Simulation summary

crystal & symmetry & system & method & remark & result \\
\hline
GeSi2 & C2/m & +3% uniaxial strain along [100] & PBE & - & computed band-gap energy 0.26 eV \\
YTlNi6O8 & Pm-3 & - & PBE+U & - & unit-cell edge length a 5.678 angstrom \\
KH2PO3Te & Cm & +2.4% uniaxial strain along [010], other dimensions held & PBEsol & - & computed smallest direct gap 2.995 eV \\
Sn4S2SeTe & Pm & -1% biaxial strain in the (001) plane & LDA & doubtful: the gap is so narrow that the bands may be crossed or inverted & computed smallest direct gap 0.521 eV \\